| compound | symmetry | method | magnetic moment per atom [μB per atom] |
|---|---|---|---|
| CsAlO₂ (caesium aluminate) | Fd3̄m | r²SCANh | 0.0 |
| palladium platinum gallium iodide (Pd₃Pt₂GaI₂) | I4̄m2 | DFT (r2SCAN) | 0.0 |
| Tl₃AlSi₂Te₆ | P3̄1c | r²SCAN+rVV10 | 0.0 |
| ZrSn2Se4 | Pbam | r²SCAN+rVV10 | 0.0 |